Within r²SCAN+rVV10, LaIr (Cmcm) is found to have a G-modulus of 25 GPa and a Young modulus of 69 GPa.

CuInO3 (P63/mmc) was studied in r2SCAN, where its magnetic moment equals 0.00 μB/atom.

Th₂O₂S (P-3m1, #164) was studied in PBEsol, where its ρ equals 9.93 g cm⁻³, its energy relative to the most stable decomposition products equals 30 meV/atom and its total DOS at the Fermi energy equals 0.32 per eV per atom.

Within r2SCAN, the (130) face of Al₃Ni (Cmcm, #63) (spin-restricted) is found to have a specific surface energy of 1.10 J/m2.

Mn₄Cu₇SrGe₄PSe₁₅ (P1, #1) was studied in r2SCAN, where its magnetic moment equals 0.00 μB/atom.

Within r2SCAN, AcO (Fm-3m, #225) is found to have a G-modulus of 55 GPa and a Young modulus of 141 GPa.

Sn₂Ti₆Hf₃C₆Sb₄ (P-31m, #162) was studied in r2SCAN, where its ρ equals 7.49 g cm⁻³, its energy relative to the most stable decomposition products equals 46 meV/atom, its cohesive energy per atom equals 5.96 eV per atom and its total DOS at the Fermi energy equals 0.36 per eV per atom.

MoBiSrLiO₆ (P2₁/m, #11) was studied in r2SCAN, where its average volume per atom equals 16.2 Å³ per atom.